- MnCoB (space group Ima2): r²SCAN (remark: doubtful: the cell and its end members may not have kept one structure) ΔH_mix relative to Mn2B (I4/mcm) and Co2B (I4/mcm) -137.0 meV/atom